Calculations on Ba incorporated on the Hf sublattice next to Sn incorporated on the Hf sublattice (Ba_Hf–Sn_Hf) in monoclinic hafnia (P21/c, no. 14) with r2SCAN yield a metastable transition level above valence band (-2/-3) of 4.44 eV.